DFT results

[GGA-PBEsol] NiTi2 (#227), Mn_Ti (6-fold site), 1 in 16: density of electronic states g(E) within roughly 0.4 eV on either side of the Fermi level = 1.429 states/eV per atom, spin polarization ratio near the Fermi energy = -3.48 %, net spin magnetisation per cell = 0.337 μ_B, maximum local spin moment = 0.943 μ_B